Compound; Space group; Case; Functional; Remark; Surface energy σ [J/m²]
(10-10)-oriented CaCu2Si surface; P63/mmc; 3.5-Å-thick slab; DFT (r2SCAN); -; 1.5
(11-20)-oriented CaPdCuGa surface; R3m; 17.1-Å-thick slab; DFT (LDA); doubtful: it includes the strain energy of another functional's geometry; 1.3
(010)-oriented MgNiIn surface; Pnma; 6.4-Å-thick slab; hybrid DFT (HSE06); doubtful: it includes the strain energy of another functional's geometry; 1.0
(100)-oriented HfNb2IrO8 surface; Cmmm; 10.2-Å-thick slab; r²SCAN-L; doubtful: it includes the strain energy of another functional's geometry; 1.7
MoPd2; Cmcm; (110) surface, 8.3 Å film; SOGGA; doubtful: it includes the strain energy of another functional's geometry; 3.1
(10-10)-oriented HfRh3Ge2 surface; P63/mmc; 7.3-Å-thick slab; PET-MAD-S 1.6 (machine-learned potential); -; 1.9
(100)-oriented WMo2Al8 surface; C2/m; 4.5-Å-thick slab; BLYP; doubtful: it includes the strain energy of another functional's geometry; 1.5
(10-10)-oriented Mg2Ga surface; P-62m; 6.7-Å-thick slab; hybrid DFT (HSE06); doubtful: it includes the strain energy of another functional's geometry; 0.8
Ag2Zn8Ga; C2/m; (001) surface, 19.0 Å film; r²SCAN+rVV10; -; 1.2
(11-20)-oriented strontium zinc oxide surface; R-3m; 3.8-Å-thick slab; DFT (r2SCAN); -; 0.5
(001)-oriented Y4CTe2 surface; C2/m; 21.8-Å-thick slab; MS-PBEl; doubtful: it includes the strain energy of another functional's geometry; 0.5
(11-20)-oriented Sc2ZrN2 surface; R-3m; 11.2-Å-thick slab; r²SCAN+SOC; doubtful: it includes the strain energy of another functional's geometry; 2.2
(001)-oriented Sc5Co2 surface; C2/c; 9.5-Å-thick slab; BEEF-vdW; doubtful: it includes the strain energy of another functional's geometry; 1.4
(110)-oriented ordered Ta0.8Nb0.2W surface; P4/mmm; 9.1-Å-thick slab; DFT (r2SCAN); -; 3.0
(110)-oriented ordered SrMg0.5Zn0.5 surface; Fm-3m; 11.2-Å-thick slab; hybrid DFT (HSE06); doubtful: it includes the strain energy of another functional's geometry; 0.5
(10-10)-oriented Y3MnAl3Ge2 surface; P-62m; 11.9-Å-thick slab; hybrid DFT (HSE06); "not the ground state; doubtful: it includes the strain energy of another functional's geometry"; 1.2